Simulation summary

MoRu2Ni2 [I4mm], (110) surface, 7.4 Å film; r2SCAN; density of states N(E) averaged over approximately E_F ± 0.2 eV: 1.373 states/eV per atom
MoGeSi [P4/nmm], (1 0 0) face, d_slab = 5.1 Å; HISS; density of states N(E) averaged over approximately E_F ± 0.2 eV: 0.330 states/eV per atom
La3RhAu, slab model of the (110) surface, approximately 12 Å thick, indexed in the ordered unit cell, with Ce on the outermost La sites; PBEsol; density of states N(E) averaged over approximately E_F ± 0.2 eV: 2.040 states/eV per atom; degree of spin polarisation around E_F: 48.06 %; maximum site-projected spin moment: 0.861 μB
SrAuAs [I4_1md], (1 0 0) face, d_slab = 8.8 Å; BEEF-vdW; density of states N(E) averaged over approximately E_F ± 0.2 eV: 0.341 states/eV per atom
ZrCu2Ga [Fm-3m], (110) surface, 8.7 Å film; HISS; density of states N(E) averaged over approximately E_F ± 0.2 eV: 0.279 states/eV per atom
ZrCoZn [P-62m], (10-10) face, d_slab = 17.6 Å; rVV10; density of states N(E) averaged over approximately E_F ± 0.2 eV: 0.830 states/eV per atom
TiNb2CN2 [I4/mmm], (1 1 0) face, d_slab = 6.5 Å; HISS; density of states N(E) averaged over approximately E_F ± 0.2 eV: 0.255 states/eV per atom
Ti4CrN5 [I4/mmm], (1 1 0) face, d_slab = 8.4 Å; HSE06 (remark: not the ground state); density of states N(E) averaged over approximately E_F ± 0.2 eV: 0.224 states/eV per atom; degree of spin polarisation around E_F: -34.27 %; maximum site-projected spin moment: 3.174 μB
Au4Si [C222_1], (0 0 1) face, d_slab = 7.8 Å; HSE12s; density of states N(E) averaged over approximately E_F ± 0.2 eV: 0.285 states/eV per atom
PdGaO2 [R-3m], (10-10) surface, 8.4 Å film; PBEsol; density of states N(E) averaged over approximately E_F ± 0.2 eV: 0.487 states/eV per atom
ordered Mg2In2.5Ga0.5, slab model of the (001) surface, approximately 14 Å thick, indexed in the ordered unit cell, with Al on the outermost In sites; HISS; density of states N(E) averaged over approximately E_F ± 0.2 eV: 0.333 states/eV per atom
TaIr2Ga, slab model of the (100) surface, t_film ≈ 8 Å, surface ∥ parent {110}_tet, Si replacing the outermost Ga; PBEsol (remark: doubtful); density of states N(E) averaged over approximately E_F ± 0.2 eV: 0.637 states/eV per atom
Sr3NiAu [C2/m]; r²SCAN+rVV10; density of states N(E) averaged over approximately E_F ± 0.2 eV: 0.874 states/eV per atom
BaMg2Ge2 [I4/mmm]; r²SCAN+SOC; density of states N(E) averaged over approximately E_F ± 0.2 eV: 0.236 states/eV per atom
Fe3Ni2 [Pmna], (1 0 0) face, d_slab = 8.0 Å; LDA; density of states N(E) averaged over approximately E_F ± 0.2 eV: 1.117 states/eV per atom; degree of spin polarisation around E_F: -64.55 %; maximum site-projected spin moment: 2.781 μB
WCr2 [I4/mmm], (0 0 1) face, d_slab = 13.2 Å; r2SCAN (remark: doubtful); density of states N(E) averaged over approximately E_F ± 0.2 eV: 0.556 states/eV per atom; degree of spin polarisation around E_F: 29.19 %; maximum site-projected spin moment: 2.846 μB
Ir3Rh5 [P4/mmm], (110) surface, 9.5 Å film; r2SCAN (remark: doubtful); density of states N(E) averaged over approximately E_F ± 0.2 eV: 1.298 states/eV per atom
RhCu5 [Cmmm], (100) surface, 3.7 Å film; r²SCAN+SOC (remark: doubtful); density of states N(E) averaged over approximately E_F ± 0.2 eV: 0.584 states/eV per atom
TaNiCu [P-6m2]; WC; density of states N(E) averaged over approximately E_F ± 0.2 eV: 0.693 states/eV per atom; mean carrier speed at the Fermi energy: 4.473 10⁵ m/s
Pd7CuP2 [I4/mmm]; PBEsol (remark: doubtful); density of states N(E) averaged over approximately E_F ± 0.2 eV: 0.485 states/eV per atom
ZrCo2Ni4 [I4/mmm], (101) surface, 3.7 Å film; HSE06; density of states N(E) averaged over approximately E_F ± 0.2 eV: 0.426 states/eV per atom; degree of spin polarisation around E_F: -0.68 %; maximum site-projected spin moment: 2.304 μB
Hf2CrIn [P4/mmm]; PBEsol; density of states N(E) averaged over approximately E_F ± 0.2 eV: 0.722 states/eV per atom; mean carrier speed at the Fermi energy: 3.258 10⁵ m/s; Hill shear modulus: 53.00 GPa; isotropic Young's modulus in the Voigt–Reuss–Hill (VRH) scheme: 139.9 GPa; second-order elastic constant C11: 213.8 GPa; second-order elastic constant C12: 81.65 GPa
Pt4Pd3 [Immm], (0 1 0) face, d_slab = 9.8 Å; HSE06; density of states N(E) averaged over approximately E_F ± 0.2 eV: 1.082 states/eV per atom
YScAgZn [F-43m], (1 1 0) face, d_slab = 4.9 Å; AM05; density of states N(E) averaged over approximately E_F ± 0.2 eV: 1.062 states/eV per atom